According to HSE06, SrAuBi (R3m) has a density of states within about 0.2 eV of the Fermi level of 0.094 states/eV per atom.
At the vdW-DF3-opt2 level, orthorhombic Ti$_2$TaRu$_3$ (Cmmm) shows a density of states within about 0.2 eV of the Fermi level of 0.687 states/eV per atom.